Computed values

Crystal & Space group & Functional & Near-Fermi-level density of states (DOS, window half-width ≈ 0.2 eV) [states/eV per atom] \\
\hline
ZrSn2 & P6422 & vdW-DF2 & 0.448 \\
MoW7 & P4/mmm & HSE06 & 0.340 \\